formula; symmetry; system; method; CBM depth below vacuum [eV]
MgGe2O5; P-1; (001) surface, ending in half a plane of Ge over O, from the bulk band edges; DFT-r2SCAN; 4.02
cubic SrHfO3; Pm-3m; (210) surface, ending in SrO over HfO2, from the bulk band edges; DFT-HSE06; -0.36
LuAsO4; I41/amd; (110) surface, ending in 2 O over LuAs, from the bulk band edges; DFT-r2SCAN; 3.85
CrF6Mg (01-12); R-3; F-terminated, with 2 F beneath, from the bulk band edges; r²SCAN+U; 8.01
CaFe4O6; Cmcm; (001) surface, ending in CaO over O, from the bulk band edges; DFT-HSE06; 1.60
Cs3H5Mg (110); I4/mcm; Cs2H2-terminated, with Cs beneath, from the bulk band edges; DFT-r2SCAN; 0.63
Ca2N3Ta (110); Cmc21; N-terminated, with CaTaN beneath, from the bulk band edges; DFT-r2SCAN; 0.69
C7H6NNaO3S2 (001); P212121; H-terminated, with CH beneath, from the bulk band edges; DFT-HSE06; 2.18